Calculated properties

InAl7N8 (Cm), Ni on In's site, an ordered alloy by r2SCAN with HSE06 band edges (remark: this method missed its lab check on levels) → zero phonon line (hole capture at charge -1) 2.72 eV, relaxation energy (hole capture at charge -1) 0.53 eV, mean phonon energy (hole capture at charge -1) 78 meV, lower bound on the Huang Rhys factor (hole capture at charge -1) 6.8, classical barrier to nonradiative capture (hole capture at charge -1) 2.28 eV, emission width at 300 K (hole capture at charge -1) 0.50 eV
h-BN, Er substituting for B by DD-RSH-CAM → zero phonon line (electron capture at charge +1) 5.45 eV, relaxation energy (electron capture at charge +1) 0.79 eV, mean phonon energy (electron capture at charge +1) 117 meV, classical barrier to nonradiative capture (electron capture at charge +1) 6.86 eV, emission peak if radiative (electron capture at charge +1) 4.66 eV, emission width at 300 K (electron capture at charge +1) 0.73 eV
HfSiO4 (I41/amd), Mo on Si's site by HSE06 → zero phonon line (hole capture at charge 0) 3.69 eV, relaxation energy (hole capture at charge 0) 1.04 eV, mean phonon energy (hole capture at charge 0) 89 meV, lower bound on the Huang Rhys factor (hole capture at charge 0) 11.7, classical barrier to nonradiative capture (hole capture at charge 0) 1.68 eV, emission peak if radiative (hole capture at charge 0) 2.64 eV
tetragonal PbTiO3 (P4mm), P on O's site, on the 1b site with 1 Ti neighbours at a mean 1.76 Å by r2SCAN with HSE06 band edges (remark: this method missed its lab check on levels) → zero phonon line (electron capture at charge 0) 1.72 eV, relaxation energy (electron capture at charge 0) 0.59 eV, mean phonon energy (electron capture at charge 0) 46 meV, lower bound on the Huang Rhys factor (electron capture at charge 0) 12.8, classical barrier to nonradiative capture (electron capture at charge 0) 0.54 eV, emission width at 300 K (electron capture at charge 0) 0.46 eV
anatase TiO2, Cl at the O position (ClO) by DD-RSH-CAM (remark: this method missed its lab check on levels) → zero phonon line (hole capture at charge 0) 4.36 eV, relaxation energy (hole capture at charge 0) 0.94 eV, mean phonon energy (hole capture at charge 0) 92 meV, lower bound on the Huang Rhys factor (hole capture at charge 0) 10.2, classical barrier to nonradiative capture (hole capture at charge 0) 3.11 eV, emission peak if radiative (hole capture at charge 0) 3.42 eV
Cu2O (Pn-3m, no. 224), Ta at the Cu position (TaCu) by HSE06 (remark: a charge may not be stable) → zero phonon line (hole capture at charge 0) 1.20 eV, relaxation energy (hole capture at charge 0) 1.08 eV, mean phonon energy (hole capture at charge 0) 10 meV, lower bound on the Huang Rhys factor (hole capture at charge 0) 106.0, classical barrier to nonradiative capture (hole capture at charge 0) 0.00 eV
hexagonal La2O3 (P-3m1), Ru on La's site by HSE06 → zero phonon line (hole capture at charge -1) 3.07 eV, relaxation energy (hole capture at charge -1) 1.03 eV, mean phonon energy (hole capture at charge -1) 56 meV, lower bound on the Huang Rhys factor (hole capture at charge -1) 18.5, classical barrier to nonradiative capture (hole capture at charge -1) 1.01 eV, emission peak if radiative (hole capture at charge -1) 2.04 eV
wurtzite BeO (P6_3mc, no. 186), Si at the Be position (SiBe) by r2SCAN with HSE06 band edges → zero phonon line (hole capture at charge 0) 6.44 eV, relaxation energy (hole capture at charge 0) 2.12 eV, mean phonon energy (hole capture at charge 0) 102 meV, lower bound on the Huang Rhys factor (hole capture at charge 0) 20.8, classical barrier to nonradiative capture (hole capture at charge 0) 2.20 eV, emission width at 300 K (hole capture at charge 0) 1.12 eV